monoclinic zirconium dioxide [P21/c], Cl atom occupying an O lattice site (Cl_O), charge state -1, 3-fold coordinated O site, C1 symmetry by RPBE at r2SCAN's lattice → mean Cl–Zr distance (defect Cl to 2 Zr neighbours) 2.448 Å